Computed values

compound  system  functional  distance between the central B and the leaving N [Å]  magnitude of the imaginary frequency ν‡ [cm^-1]
the second transition state in the aqueous cleavage of the B-N bond of B(NH2)2-NHB(NH2)2 (a cluster model of boron nitride) by F⁻  3 further explicit waters, etchant at 1 mol/L, associative path; at this point: H transfer  B3LYP-D4/C-PCM  1.585  1043